First-principles data

LDA on r²SCAN+rVV10 geometries run on a shorted capacitor of polar (Pca21) ZrO2 (111) between Ru(0001) electrodes, 6 cation planes thick, hcp Ru strained to fit the film, abrupt single-domain model, polarization counted from cubic fluorite, with 1 O removed for each outermost cation at its top interface, at the bottom electrode (remark: the same calculation in r2SCAN+rVV10 missed its lab check; includes any change in the interface's bonding) finished: Δφ_Bn on switching P from pointing toward the electrode to pointing away from it = -0.25 eV
RPBE on r²SCAN+rVV10 geometries run on a shorted capacitor of polar (Pca21) Hf0.5Zr0.5O2 (001) between W(110) electrodes, 8 cation planes thick, ordered alloy, bcc W strained to fit the film, abrupt single-domain model, polarization counted from cubic fluorite, with Sr in place of all the outermost cations and 1 O removed for each outermost cation at its top interface, at the bottom electrode (remark: the same calculation in r2SCAN+rVV10 missed its lab check; includes any change in the interface's bonding) finished: Δφ_Bn on switching P from pointing toward the electrode to pointing away from it = -0.18 eV
RPBE on r²SCAN+rVV10 geometries run on short-circuited Ag(111)/wurtzite ZnO(0001)/Ag(111) capacitor, 8 cation planes thick, fcc Ag strained to fit the film, abrupt single-domain model (remark: the same calculation in r2SCAN+rVV10 missed its lab check; sensitive to the k-mesh; a band edge is near the Fermi level in r2SCAN+rVV10, so carriers may spill into the film; includes any change in the interface's bonding) finished: Δφ_Bn on switching P from pointing toward the electrode to pointing away from it = 0.31 eV
r²SCAN+rVV10 run on a shorted capacitor of polar (Pca21) Hf0.5Zr0.5O2 (001) between O-ended RuO2(100) electrodes, 8 cation planes thick, ordered alloy, rutile RuO2 strained to fit the film, abrupt single-domain model, polarization counted from cubic fluorite, with 1/2 O removed and 1/2 F added for each outermost cation at its top interface, at the top electrode (remark: this method missed its lab check; an electrode reconstructed; sensitive to spin; includes any change in the interface's bonding) finished: Δφ_Bn on switching P from pointing toward the electrode to pointing away from it = 0.97 eV, effective screening length = 0.117 Å
TASK on r²SCAN+rVV10 geometries run on wurtzite-type Al0.67Sc0.33N(0001) capacitor with Ti-terminated TiN(111) electrodes at zero bias, 8 cation planes thick, ordered alloy with zigzag chains of the rarer cation, rock-salt TiN strained to fit the film, abrupt single-domain model, with Mo in place of the metal of the electrode's first plane at its top interface, at the top electrode (remark: the same calculation in r2SCAN+rVV10 missed its lab check; the electrode is strained by up to 5.6%; an electrode reconstructed; includes any change in the interface's bonding) finished: Δφ_Bn on switching P from pointing toward the electrode to pointing away from it = -0.88 eV
r²SCAN+rVV10 run on short-circuited CoSi2(001)/Hf0.5Zr0.5O2(001)/CoSi2(001) capacitor with a ferroelectric Pca2_1 film and Si-terminated electrodes, 8 cation planes thick, ordered alloy, fluorite-type CoSi2 strained to fit the film, abrupt single-domain model, polarization counted from cubic fluorite, with 1 O removed for each outermost cation at its top interface, at the top electrode (remark: this method missed its lab check; the electrode is strained by up to 5.1%; electrons in the film probably pin an interface's barrier; includes any change in the interface's bonding) finished: Δφ_Bn on switching P from pointing toward the electrode to pointing away from it = 1.08 eV
LDA on r²SCAN+rVV10 geometries run on ferroelectric o-phase (Pca21) Hf0.5Zr0.5O2 (001) layer between two grounded O-terminated IrO2 (100) contacts, 8 cation planes thick, ordered alloy, rutile IrO2 strained to fit the film, abrupt single-domain model, polarization counted from cubic fluorite, with 1/2 N added for each outermost cation at its top interface, at the bottom electrode (remark: the same calculation in r2SCAN+rVV10 missed its lab check; an electrode reconstructed; includes any change in the interface's bonding) finished: Δφ_Bn on switching P from pointing toward the electrode to pointing away from it = 1.81 eV
r²SCAN+rVV10 run on short-circuited Ni(001)/wurtzite AlN(0001)/Ni(001) capacitor, 8 cation planes thick, fcc Ni strained to fit the film, abrupt single-domain model (remark: this method missed its lab check; the electrode is strained by up to 5.8%; includes any change in the interface's bonding) finished: Δφ_Bn on switching P from pointing toward the electrode to pointing away from it = -0.11 eV, effective screening length = -0.004 Å